When ordered In0.5Ga2.5BN4 (space group R3m) is calculated with r2SCAN, the calculated bandgap energy is 1.25 eV.